Calculated properties

According to r2SCAN+U, KCoMn2O6 (space group P-31m) has a G of 39 GPa and a modulus of elasticity of 98 GPa.
According to DFT-PBEsol, the silver tantalum oxide AgTa3O8 (space group P-1) has a G of 44 GPa and a modulus of elasticity of 120 GPa.
At the DFT-r2SCAN level, C1 N1 Sc1 Ti1 (space group P4/mmm) shows a G of 182 GPa and a modulus of elasticity of 434 GPa.
At the DFT-PBEsol level, tetragonal beta-Bi2O3 shows a G of 29 GPa and a modulus of elasticity of 65 GPa. In the lab, Bi2O3 (β (tetragonal)) shows a Young's modulus of 90 GPa (490 nm film on fused quartz, (021) oriented, nanoindentation).
According to r2SCAN+U, Li3UF6 (space group Cmcm) has a G of 42 GPa and a modulus of elasticity of 108 GPa.
According to DFT-r2SCAN, YAl7N8 (space group P3m1) has a G of 99 GPa and a modulus of elasticity of 252 GPa.
According to r2SCAN+rVV10, the tungsten selenide WSe2 (space group P6_3mc) has a G of 37 GPa and a modulus of elasticity of 89 GPa. Experimentally, WSe2 (P63/mmc) has a Young's modulus of 258.6 GPa (monolayer).
According to DFT-r2SCAN, the magnesium scandium oxide Mg5Sc2O8 (space group I4/mmm) has a G of 123 GPa and a modulus of elasticity of 296 GPa.